Calculated properties

- Cu4PtY (space group F-43m): r2SCAN electronic density of states at the Fermi level N(EF) 0.67 per eV per atom
- Bi3BrLa5 (space group P63/mcm): r2SCAN+rVV10 electronic density of states at the Fermi level N(EF) 0.54 per eV per atom
- FePtRhTa (space group Pmmm): r2SCAN electronic density of states at the Fermi level N(EF) 0.30 per eV per atom
- CuNiS2 (space group P-4m2): r2SCAN electronic density of states at the Fermi level N(EF) 0.66 per eV per atom
- palladium diarsenide (space group Pnnm): r2SCAN electronic density of states at the Fermi level N(EF) 0.26 per eV per atom
- BPt2Rh4Sn2 (space group I4/mmm): r2SCAN electronic density of states at the Fermi level N(EF) 0.60 per eV per atom
- Al4La2Pd3Zn (space group P-4m2): r2SCAN electronic density of states at the Fermi level N(EF) 0.77 per eV per atom
- BaSn2Zn2 (space group I4/mmm): r2SCAN electronic density of states at the Fermi level N(EF) 0.23 per eV per atom
- B2Ru5SiW2 (space group P4/mbm): r2SCAN electronic density of states at the Fermi level N(EF) 0.37 per eV per atom
- InTh2 (space group I4/mcm): r2SCAN electronic density of states at the Fermi level N(EF) 0.81 per eV per atom
- Bi2Cs2Gd2S (space group I4/mmm): r2SCAN+rVV10 electronic density of states at the Fermi level N(EF) 0.24 per eV per atom
- Co8NiS8 pentlandite: r2SCAN electronic density of states at the Fermi level N(EF) 0.40 per eV per atom
- Ti2NiCu (space group P4/mmm): r2SCAN electronic density of states at the Fermi level N(EF) 1.01 per eV per atom
- V15WFe4 (space group P4/mmm): r2SCAN electronic density of states at the Fermi level N(EF) 0.91 per eV per atom
- CuPd2Pt8 (space group C2/m): r2SCAN electronic density of states at the Fermi level N(EF) 1.23 per eV per atom
- AgLaNi (space group Cmcm): r2SCAN electronic density of states at the Fermi level N(EF) 0.72 per eV per atom
- Sc5TiZn4 (space group P4/mmm): r2SCAN electronic density of states at the Fermi level N(EF) 0.69 per eV per atom
- Sc2Hf2Zr5 (space group C2/m): r2SCAN electronic density of states at the Fermi level N(EF) 1.37 per eV per atom
- Ba3Ga2Pd (space group C2/c): r2SCAN electronic density of states at the Fermi level N(EF) 0.47 per eV per atom
- Ba2Sn5Zn3 (space group Ibam): r2SCAN electronic density of states at the Fermi level N(EF) 0.27 per eV per atom
- RuSn3Y3 (space group C2/m): r2SCAN electronic density of states at the Fermi level N(EF) 0.63 per eV per atom
- N5TaY4 (space group I4): r2SCAN electronic density of states at the Fermi level N(EF) 0.22 per eV per atom
- Ba2Pt4Sn3Ge (space group P-4m2): r2SCAN electronic density of states at the Fermi level N(EF) 0.47 per eV per atom
- Au4Pd4Sc (space group I4/mmm): r2SCAN electronic density of states at the Fermi level N(EF) 0.33 per eV per atom